Calculated properties

BeCN2 (I-4m2, no. 119), under 2.5 GPa by TPSS => V/N 9.4 Å³ per atom
PbCd5S6 (R3) by r2SCAN => V/N 26.7 Å³ per atom